| formula | symmetry | case | method | result | expt. |
|---|---|---|---|---|---|
| VMnAs | No. 129 | - | hybrid DFT (HSE06) | energy of formation -0.6 eV per atom | - |
| Y2LaNi | P4mm | - | DFT-PBEsol | volume 26 Å³ per atom | - |
| SnGeSiO6 | No. 149 | - | DFT-PBEsol | lowest optical phonon at the zone centre (negative if imaginary) 200.2 cm⁻¹; mean electronic relative permittivity 4.265; long-wavelength refractive index (mean over directions) 2.065; birefringence (extraordinary less ordinary index) -0.030 | - |
| AlBNP | No. 25 | +2.4% strain along [001], no Poisson relaxation | HISS | computed band gap 0.0 eV | - |
| Ni3InSn2 | No. 191 | - | vdW-DF-cx | elastic constant C33 242.1 GPa; elastic constant C44 52.82 GPa; Poisson's ratio (Hill average) 0.298; longitudinal speed of sound in a polycrystal 4.749 km/s; transverse speed of sound in a polycrystal 2.548 km/s; elastic Debye temperature 327.6 K | - |
| FeB-type HfSi | - | - | hybrid DFT (HSE06) | energy of formation -0.9 eV per atom | formation enthalpy = -34 kcal/mol (298 K, listed as formation energy) |
| InGaAl2N4 | Amm2 | -1% biaxial strain in the (001) plane | hybrid DFT (HSE06) | computed smallest direct gap 2.909 eV | - |
| HfAuZn2 | F-43m | - | hybrid DFT (HSE06) | volume 17 Å³ per atom | - |